DFT results

Q: What does HSE give for PdHgS2 [#156] (remark: doubtful: it relaxed to a cell whose proportions differ from the given one's by over 8%)?
A: The volume per atom is 23.9 Å^3/atom.

Q: What does LDA give for GeSi2 [#74] (at 4 gigapascals)?
A: The volume per atom is 19.7 Å^3/atom.

Task: estimate the r²SCAN result for GaAlAsSb [R3m].
Answer: volume per atom 25.9 Å^3/atom

Q: What does LDA give for NiSi2P3 [#44] (under uniaxial strain of +2% in the [100] direction)?
A: The volume per atom is 16.7 Å^3/atom.